r2SCAN-D4//ωB97X-D3(BJ) run on gaseous SiF4(thf), name: tetrafluoro(tetrahydrofuran)silicon (remark: not checked against measurements; the ion is at best metastable) finished: anion vertical detachment energy (anion consists of loosely bound fragments) = 2.67 eV
r2SCAN with half a core hole run on a-InGaZnO4 (cooling rate 270 K/ps), O atom (neighbours Ga at 1.93 Å (which has 5 O), Zn at 2.04 Å (4 O), In at 2.19 Å (6 O), In at 2.22 Å (6 O)), no defects, quench #4, broadening = 1 eV, energy calibrated to expt. ZnO peak (remark: not checked against measurements; a learned potential made the glass) finished: absolute height of the 1st of 2 peaks in the oxygen K-edge absorption spectrum = 1.30 Mb, peak absorption cross section at the oxygen K edge (2nd peak out of 2) = 1.09 Mb
r2SCAN+rVV10 run on adsorbed SOCl2 on clean RuAl(110), coverage 1.00 per nm², reacted: split into SO (on Al and Ru) and 2 × Cl (on Al and Ru), 2 S-Cl bonds opened (remark: this method missed its lab check; other products may be lower) finished: adsorption energy with surface reaction, referenced to the gas-phase molecule (exothermic negative) = -6.74 eV
transition-state theory on r2SCAN+rVV10 run on clean (100)-oriented TiN surface, 1-hexyne adsorbed, A = 1.16 nm², P = 10 Pa (remark: not checked against measurements) finished: log10 of the equilibrium fractional coverage by the intact molecule at 250 °C, ignoring reactions = -3.5
LAK on r2SCAN geometries run on amorphous mixed oxide of indium, gallium and zinc in the atomic proportions 1:2:1, Ga atom (neighbours O at 1.83, 1.87 and 1.91 Å; H at 1.53 Å; nearest metal Ga at 3.13 Å; 1.53 Å from the defect) at an O vacancy holding one H (charge -1; as H on metal; the missing O was bonded to 1 In, 2 Ga and 1 Zn; nearest metals Ga at 1.6 Å, In at 1.8 Å, Ga at 2.1 Å, Zn at 2.6 Å and Zn at 3.6 Å) (remark: such values missed their lab check; a learned potential made the glass; metals trap two of the electrons, and in HSE06 such forms are almost never as stable as charge +1) finished: ⁷¹Ga C_Q = -28.8 MHz, η (EFG) = 0.20
HSE06 on r2SCAN+rVV10 geometries run on Pca21-phase ZrO2 doped with 6.25% Y and 6.25% Sc (cation-site basis) and containing 3.12% compensating O vacancies (O-site basis), stress-free, single Zr28Y2Sc2O62 special quasirandom structure, collective polarization reversal through the Pbcm intermediate with oxygen crossing the cation planes (remark: not checked against measurements; a more distorted form of the stress-free polar phase is lower) finished: energy barrier for polarization reversal = 170.0 meV per formula unit
r2SCAN+rVV10 run on Si(111) terminated with 1 ML H (one per top Si atom) and carrying an extra 1.7 H/nm², removal of one surface atom as SiH4(g), periodic surface cell, 1.15 nm² in area (remark: not checked against measurements; a rebuilt layer, which a real surface needn't reach; an upper bound) finished: E_rem, lowest value among the sites found, any ligands sourced from the surface = 3.70 eV
scalar-relativistic MP2 run on an isolated pair of neutral Mn and Pd atoms, lowest electronic state found, relative to the separate atoms (remark: not checked against measurements) finished: interaction energy at a separation of 0.3 Å = 7495.7 eV, interaction energy at a separation of 0.35 Å = 5033.8 eV, interaction energy at a separation of 0.4 Å = 3505.6 eV, interaction energy at a separation of 0.45 Å = 2511.6 eV, interaction energy at a separation of 0.5 Å = 1849.6 eV, interaction energy at a separation of 0.6 Å = 1011.7 eV
ωB97M-V//ωB97X-D3(BJ) run on splitting of a free Ru(O)H molecule into neutral RuO and H fragments (remark: not checked against measurements) finished: ΔE_diss(0 K) = 2.79 eV
HSE06 run on wurtzite GaN with 12.5% Sr and 12.5% Ti on the cation sublattice, cell and ions relaxed to zero stress, one Ga36Sr6Ti6N48 SQS cell, single ferroelectric domain (remark: the same calculation in r2SCAN+rVV10 missed its lab check) finished: piezoelectric charge constant d33 = 4.3 pm/V, piezoelectric charge constant d31 = -1.7 pm/V, piezoelectric charge constant d15 = -3.5 pm/V, substrate-clamped piezoelectric response d33,f along c = 3.06 pm/V
LAK on r2SCAN geometries run on amorphous In-Ga-Zn oxide (In:Ga:Zn = 4:2:3), In atom (with a share of the trapped electrons; neighbours O at 2.15, 2.29 and 2.39 Å; nearest metal Zn at 2.67 Å; 1.36 Å from the defect) at an O vacancy (charge 0; the missing O was bonded to 1 In, 1 Ga and 1 Zn; nearest metals In at 1.4 Å, Zn at 1.9 Å, Zn at 2.7 Å, Ga at 3.1 Å and In at 3.4 Å) (remark: such values missed their lab check, which had only other elements; a learned potential made the glass) finished: ¹¹⁵In nuclear quadrupole coupling constant (C_Q) = -460 MHz, η (EFG) = 0.12
HSE06 run on MgO (Fm-3m), Zn on Mg's site, in its lowest form at each charge (remark: the supercell may bias an open shell's anisotropy; not checked against measurements) finished: CTL (+1/0) referenced to the valence band edge, cell volume changed hydrostatically by -1.5% = 0.076 eV, CTL (+1/0) referenced to the valence band edge, cell volume changed hydrostatically by +1.5% = 0.082 eV, charge transition level ε(+1/0) relative to the VBM at -2% biaxial strain in the (001) plane, most favorable defect orientation = 0.090 eV, charge transition level ε(+1/0) relative to the VBM at +2% biaxial strain in the (001) plane, most favorable defect orientation = 0.087 eV, (+1/0) charge transition level above the VBM at -1% strain under uniaxial stress along [110], most favorable defect orientation = 0.060 eV, (+1/0) charge transition level above the VBM at +1% strain under uniaxial stress along [110], most favorable defect orientation = 0.043 eV
HSE06 ΔSCF on r2SCAN+rVV10 geometries run on hydroxylated wurtzite ZnO(0001) surface with 5.6 OH per nm² in bridge sites, surface Zn atom (bonded to 3 O, and to O of the adsorbate; 1.3 Å below the adsorbate-free surface's top heavy atom) beside reacted acetic acid (split into C2H3O2 (on Zn) and H (on O)), adsorbed at a surface density of 0.92 × 10¹⁴ per cm² (remark: the slab has an unscreened polarization field; the slab's own field lowers the top's lines by roughly 0.2 eV against the substrate's; other products may be lower) finished: XPS chemical shift of Zn 2p3/2 from the substrate component = 0.17 eV
RPBE//rev-vdW-DF2 run on reaction Mo(CH3)Cp2Cl* → MoCp2Cl* + CH3* on Mo(110) (remark: this method puts whole depositions too far uphill) finished: surface reaction energy ΔE, each adsorbate in its own cell = -0.44 eV
r2SCAN on r2SCAN+rVV10 geometries run on non-crystalline HfSiO4, one H2O molecule (remark: not checked against measurements; a learned potential made the glass; for the intact gas, which may also react with the glass; in some cells a lower path may be missing, or the barrier is only a lower bound for its path, or the gas only turns or shifts at the saddle, or one of the path's saddles is unconfirmed, so the barrier may be too low) finished: median permeation barrier over 5 cells (highest point on the lowest-barrier path through the glass, relative to the free gas) = 0.55 eV, activation energy for diffusion, from the most stable site to the top of the easiest path through the glass (median of 5 cells) = 1.59 eV
harmonic transition-state theory on rev-vdW-DF2 run on reaction H2* + O* → OH* + H* on Ru(10-15) (remark: this method missed its lab check on barriers) finished: log10 of the forward rate coefficient in s⁻¹ per surface site at 200 °C, for unit coverages of the reactants = 2.6, log10 of the forward rate coefficient in s⁻¹ per surface site at 300 °C, for unit coverages of the reactants = 4.2, log10 of the forward rate coefficient in s⁻¹ per surface site at 400 °C, for unit coverages of the reactants = 5.4, common logarithm of the rate constant of the back reaction in s⁻¹ per site, at 300 °C and unit coverages = 3.0